tetragonal Ca2O6SbSc in P4/mmm / PBEsol / electron effective mass 0.36 electron masses
orthorhombic HfO3Pb in Ima2, +3% [001]/[010] shear strain / PBEsol / electron effective mass 0.44 electron masses
In2GaBNP3 in P1, -1% biaxial strain in the (010) plane / r²SCAN / electron effective mass 0.18 electron masses
tetragonal Bi2NiRuTi2 in I-42d, ε_biax = +0.8% in the (001) plane / PBEsol / electron effective mass 0.93 electron masses
triclinic GeO8Pb5 in P-1, ε_biax = +1% in the (001) plane / vdW-DF-cx (remark: doubtful) / electron effective mass 1.37 electron masses
MgZnGa2Al2O8 in Imm2, -0.5% biaxial strain in the (001) plane / r²SCAN / electron effective mass 0.33 electron masses
monoclinic Al2AuIS3 in Cm / mBJ / electron effective mass 0.29 electron masses
rhombohedral Cs4CuRbSb2 in R-3m, +2% strain along [1-100], no Poisson relaxation / GLLB-SC / electron effective mass 0.25 electron masses